DFT results

Formula & System & Method & Remark & Result \\
\hline
bare Al(111) surface & ordered monolayer of the carboxylic acid C7H6O2 (R-COOH → RCOO* + ½ H2, R = phenyl), molecules packed at 3.63 per nm², 1 to a cell & optB88-vdW on rev-vdW-DF2 geometries & not checked against measurements; a thicker slab binds a little more weakly & reaction energy per molecule (from the uncoated surface and the gas, negative if favourable) -2.31 eV \\
pristine (110) surface of rutile TiO$_2$ & ordered monolayer of the thiol C7H8S (R-SH → RS* + H*, R = benzyl, H* on a surface anion), molecules packed at 3.49 per nm², 2 to a cell & rev-vdW-DF2 & not checked against measurements; sensitive to the slab's thickness; protons moved, so the layer isn't quite the equation's product & reaction energy per molecule (from the uncoated surface and the gas, negative if favourable) -1.27 eV; reaction energy per area (from the uncoated surface and the gas, negative if favourable) -4.4 eV/nm² \\
bare Ag(111) surface & ordered monolayer of the thiol C11H25NS (R-SH → RS* + ½ H2, R = 11-aminoundecyl), molecules packed at 3.97 per nm², 2 to a cell & BEEF-vdW on rev-vdW-DF2 geometries & not checked against measurements; without the metal adatoms that real thiolates bind & reaction energy per molecule (from the uncoated surface and the gas, negative if favourable) -1.05 eV \\
clean GaN(10$\bar{1}$0) surface & ordered monolayer of the sulfonic acid C6H6O3S (R-SO3H → RSO3* + H*, R = phenyl, H* on a surface anion), molecules packed at 2.43 per nm², 2 to a cell & r2SCAN+rVV10 on rev-vdW-DF2 geometries & not checked against measurements & reaction energy per molecule (from the uncoated surface and the gas, negative if favourable) -4.36 eV \\
bare Pt(111) surface & ordered monolayer of the alcohol C10H5F17O (R-OH → RO* + ½ H2, R = 1H,1H,2H,2H-perfluorodecyl), molecules packed at 2.5 per nm², 1 to a cell & rev-vdW-DF2 & not checked against measurements & reaction energy per molecule (from the uncoated surface and the gas, negative if favourable) -0.21 eV; reaction energy per area (from the uncoated surface and the gas, negative if favourable) -0.5 eV/nm²; work function of the uncoated surface 5.99 eV \\
bare Mo(110) surface & ordered monolayer of the carboxylic acid C12H22O2 (R-COOH → RCOO* + ½ H2, R = undec-10-enyl), molecules packed at 3.58 per nm², 1 to a cell & rev-vdW-DF2 & not checked against measurements; a carboxylate has bent over, and binds through its carbon too & reaction energy per molecule (from the uncoated surface and the gas, negative if favourable) -3.16 eV; reaction energy per area (from the uncoated surface and the gas, negative if favourable) -11.3 eV/nm² \\
bare monoclinic ZrO2(-111) & ordered monolayer of the thiol C11H24OS (R-SH → RS* + H*, R = 11-hydroxyundecyl, H* on a surface anion), 4.51 molecules per nm², 2 per cell & r2SCAN+rVV10 on rev-vdW-DF2 geometries & not checked against measurements; protons moved, so the layer isn't quite the equation's product & reaction energy per molecule (from the uncoated surface and the gas, negative if favourable) -2.23 eV \\
bare Ni(111) surface & ordered monolayer of the sulfonic acid C12H26O3S (R-SO3H → RSO3* + ½ H2, R = dodecyl), molecules packed at 3.85 per nm², 1 to a cell & rev-vdW-DF2 & not checked against measurements & reaction energy per molecule (from the uncoated surface and the gas, negative if favourable) -1.90 eV; reaction energy per area (from the uncoated surface and the gas, negative if favourable) -7.3 eV/nm²; work function of the uncoated surface 5.37 eV \\
clean AlN(10$\bar{1}$0) surface & ordered monolayer of the carboxylic acid C7HF5O2 (R-COOH → RCOO* + H*, R = pentafluorophenyl, H* on a surface anion), molecules packed at 4.32 per nm², 2 to a cell & optB88-vdW on rev-vdW-DF2 geometries & not checked against measurements & reaction energy per molecule (from the uncoated surface and the gas, negative if favourable) -4.76 eV \\
bare NiAl(110) & ordered monolayer of the carboxylic acid C11H5F17O2 (R-COOH → RCOO* + ½ H2, R = 1H,1H,2H,2H-perfluorodecyl), 2.89 molecules per nm², 1 per cell & optB88-vdW on rev-vdW-DF2 geometries & not checked against measurements & reaction energy per molecule (from the uncoated surface and the gas, negative if favourable) -2.80 eV \\
bare rutile GeO2(110) & ordered monolayer of the alcohol C4H10O (R-OH → RO* + H*, R = butyl, H* on a surface anion), 4.2 molecules per nm², 3 per cell & rev-vdW-DF2 & not checked against measurements; sensitive to the slab's thickness; protons moved, so the layer isn't quite the equation's product & reaction energy per molecule (from the uncoated surface and the gas, negative if favourable) -1.60 eV; reaction energy per area (from the uncoated surface and the gas, negative if favourable) -6.7 eV/nm² \\
bare Ta(110) & ordered monolayer of the thiol C7H8S (R-SH → RS* + ½ H2, R = benzyl), 4.35 molecules per nm², 2 per cell & optB88-vdW on rev-vdW-DF2 geometries & not checked against measurements; a packing with broken molecules is lower, so the layer may not last & reaction energy per molecule (from the uncoated surface and the gas, negative if favourable) -3.15 eV \\
bare Rh(111) surface & ordered monolayer of the thiol C7H8S (R-SH → RS* + ½ H2, R = benzyl), molecules packed at 3.22 per nm², 1 to a cell & BEEF-vdW on rev-vdW-DF2 geometries & not checked against measurements & reaction energy per molecule (from the uncoated surface and the gas, negative if favourable) -1.85 eV; work function of the uncoated surface 5.37 eV \\
bare Ru(0001) surface & ordered monolayer of C6H6O (R-OH → RO* + ½ H2, R = phenyl), molecules packed at 3.97 per nm², 2 to a cell & r2SCAN+rVV10 on rev-vdW-DF2 geometries & not checked against measurements; a ring has leant over, and binds through its carbons & reaction energy per molecule (from the uncoated surface and the gas, negative if favourable) -1.87 eV \\
bare (1$\bar{1}$02)-oriented α-Al$_2$O$_3$ substrate & ordered monolayer of the alcohol C4H10O (R-OH → RO* + H*, R = butyl, H* on a surface anion), molecules packed at 2.74 per nm², 2 to a cell & rev-vdW-DF2 & not checked against measurements; protons moved, so the layer isn't quite the equation's product & reaction energy per molecule (from the uncoated surface and the gas, negative if favourable) -2.10 eV; reaction energy per area (from the uncoated surface and the gas, negative if favourable) -5.7 eV/nm² \\
bare rutile SnO2(110) & ordered monolayer of the alcohol C18H38O (R-OH → RO* + H*, R = octadecyl, H* on a surface anion), 3.11 molecules per nm², 2 per cell & BEEF-vdW on rev-vdW-DF2 geometries & not checked against measurements; sensitive to the slab's thickness & reaction energy per molecule (from the uncoated surface and the gas, negative if favourable) -2.39 eV \\